Computed values

Au2Ag2In (C2/m, no. 12) by optB88-vdW → calculated band gap 0.00 eV
MgHg3SSe2Te (Cm), +2.4% biaxial strain in the (100) plane by PBEsol+D3(BJ) (remark: doubtful: the gap is so narrow that the bands may be crossed or inverted) → calculated band gap 0.07 eV
ordered Mg0.875Hg0.125O (Cmmm, no. 65) by HSE06 → calculated band gap 2.44 eV
BaAg2TiF8 (P2/m, no. 10), +1.5% biaxial strain in the (100) plane by B3PW91 → calculated band gap 4.06 eV
AlB4N3P2 (R3m), -1% biaxial strain in the (0001) plane by LDA → calculated band gap 0.15 eV
CaMg2NAs (P4/mmm), on the lattice of CaMg2NSb by HSE06 → calculated band gap 0.49 eV
ordered Mg0.4Cd0.6S (R3m, no. 160), at 2 GPa by DD-r²SCANH → calculated band gap 3.51 eV
AuSnSb (Pmn21, no. 31) by LDA → calculated band gap 0.00 eV
BaTiPb2O6 (P4mm, no. 99) by r2SCAN → calculated band gap 0.61 eV
Pb2Sn2SeTe3 (R3m) by HSE12s+SOC (remark: doubtful: the gap is so narrow that the bands may be crossed or inverted) → calculated band gap 0.08 eV
AgCuAl6 (Fm-3m, no. 225) by r²SCAN-L → calculated band gap 0.00 eV
rubidium silicide (P-62m, no. 189) by evGW0@PBEsol → calculated band gap 2.58 eV
PbCO2Cl (C2/m, no. 12), +2% biaxial strain in the (010) plane, other dimensions held by HSE06 → calculated band gap 4.37 eV
Sn2GePb5 (Pm, no. 6), +4.5% biaxial strain in the (001) plane by HSE03 → calculated band gap 0.00 eV
InAlAsBi (P2221), on the lattice of InAlAsSb by LC-ωPBE+SOC → calculated band gap 3.97 eV
ordered Cd0.75Zn0.25Pt (I4/mmm, no. 139) by HSE12s → calculated band gap 0.00 eV
ordered Sc0.5Ga0.25Al0.25N (I-4, no. 82) by PBE0 → calculated band gap 4.73 eV
B3N2P (I-4m2, no. 119), +1.5% biaxial strain in the (110) plane, other dimensions held by DD-r²SCANH → calculated band gap 2.28 eV
Mn2Bi (P4/nmm, no. 129) by HSE06 (remark: not the ground state) → calculated band gap 0.00 eV
BaCa2PAs (P4mm, no. 99) by DD-r²SCANH → calculated band gap 2.77 eV
Y2SbO2 (I4/mmm, no. 139), on the lattice of Y2BiO2 by HSE06 → calculated band gap 0.00 eV
Mg3Pd3Zn2 (Immm, no. 71) by rev-vdW-DF2 → calculated band gap 0.00 eV
MgGaScSe2Te2 (C2, no. 5), on the lattice of MgGaAlSe2Te2 by HISS → calculated band gap 2.18 eV
L10 AuCu (P4/mmm), +2% uniaxial strain along [100], other dimensions held by r2SCAN → calculated band gap 0.00 eV
WMoIrCu (Pmmm, no. 47) by PBEsol+SOC → calculated band gap 0.00 eV
HfV4Se10 (P-3m1, no. 164) by PBEsol+DMFT → calculated band gap 0.00 eV
CsLuScF7 (Amm2) by PBEsol → calculated band gap 5.55 eV
Ga3PSb2 (I-4m2, no. 119) by LDA (remark: doubtful: the gap is so narrow that the bands may be crossed or inverted) → calculated band gap 0.11 eV
BaMg3Te4 (P4/mmm, no. 123) by HSE06 → calculated band gap 0.72 eV
dinickel boride (I4/mcm, no. 140), +2.4% uniaxial strain along [001] by AM05 → calculated band gap 0.00 eV; vs expt.: unstrained Ni2B (I4/mcm): band gap = 0 eV (metallic, no gap)
ordered In0.25Ga0.75Se0.875S0.125 (P3m1, no. 156) by r²SCAN+D3(BJ) → calculated band gap 1.20 eV
barium yttrium oxide (Fd-3m, no. 227), +2.25% biaxial strain in the (110) plane by LAK → calculated band gap 3.81 eV